DFT results

DFT-PBEsol run on Al2GaIn2As5 (space group Cm), (010)-oriented surface, film thickness 4.1 Å finished: surface formation energy = 0.55 J/m²
EAM (force field) run on CoPtNi (space group P3m1), (11-20) surface, 5.3 Å film finished: surface formation energy = 2.47 J/m²
DFT-PBEsol run on rutile RuO2, (001)-oriented surface, film thickness 10.8 Å finished: surface formation energy = 1.98 J/m²
DFT-PBE run on VSc2N3 (space group P-3m1), (10-10)-oriented surface, film thickness 7.9 Å (remark: doubtful: it includes the strain energy of another functional's geometry) finished: surface formation energy = 2.36 J/m²
DFT (LDA) run on Mo3InSe3 (space group P63/m), (0001) surface, 6.7 Å film finished: surface formation energy = 1.16 J/m²
rigid-ion Morse (force field) run on rutile (TiO2), (001)-oriented surface, film thickness 8.9 Å finished: surface formation energy = 2.10 J/m²; vs experimental value: TiO2 (rutile, P42/mnm): mean surface energy = 2.2 J/m² (anhydrous surface)
PET-OMAD-S (machine-learned potential) run on ScTlS2 (space group P63/mmc), (11-20) surface, 7.6 Å film finished: surface formation energy = 0.59 J/m²
PET-OMat-S (machine-learned potential) run on InScN2 (space group C2/m), (010)-oriented surface, film thickness 8.2 Å finished: surface formation energy = 1.98 J/m²
r²SCAN+SOC run on InBP2 (space group R3m), (11-20)-oriented surface, film thickness 9.1 Å (remark: doubtful: it includes the strain energy of another functional's geometry) finished: surface formation energy = 0.15 J/m²
DFT (r2SCAN) run on IrCo2 (space group P-3m1), (11-20) surface, 6.6 Å film (remark: doubtful: it includes the strain energy of another functional's geometry) finished: surface formation energy = 2.50 J/m²
DFT-PBE run on Zr3CN2 (space group I4/mmm), (001)-oriented surface, film thickness 6.9 Å (remark: doubtful: it includes the strain energy of another functional's geometry) finished: surface formation energy = 1.15 J/m²
DFT-PBEsol run on L12 AlZr3, (111)-oriented surface, film thickness 10.1 Å (remark: doubtful: it includes the strain energy of another functional's geometry) finished: surface formation energy = 1.87 J/m²
DFT-PBE run on AgCo (space group P-6m2), (11-20)-oriented surface, film thickness 6.8 Å finished: surface formation energy = 1.00 J/m²
MEAM (force field) run on L11 CuNi (space group R-3m), (10-10)-oriented surface, film thickness 5.7 Å finished: surface formation energy = 1.59 J/m²
DFT (r2SCAN) run on MgO, (001)-oriented surface, film thickness 8.4 Å finished: surface formation energy = 1.10 J/m²; vs experimental value: surface energy = 1.2 J/m² ((001) face, extrapolated to 0 K, cleavage or contact angle)
DFT-PBEsol run on ZnAu (space group P6_3/mmc), (10-10)-oriented surface, film thickness 13.6 Å finished: surface formation energy = 0.74 J/m²